Computed values

We ran r²SCAN on the (110) surface plane of CaAuZn3 (#63) (t_film = 5.1 Å) (remark: doubtful) and found that its vacuum work function is 3.68 eV.

When a neutral N monovacancy (site 3 of 3) in Ga2Al2N3P (#160) (32-atom simulation cell) is calculated with GGA-PBEsol, the average outward displacement of the defect's nearest neighbors is -0.139 Å and the max. displacement of host atoms is 0.779 Å.

We ran HISS on a W atom occupying a vanadium lattice site in Ti2VMoC4 (#160) (substituted fraction x = 1/4) and found that its N(E) within ~0.4 eV of EF is 0.244 states/eV per atom.

We ran r²SCAN on VIr3 (Pm-3m) and found that its N(E) within ~0.4 eV of EF is 0.595 states/eV per atom.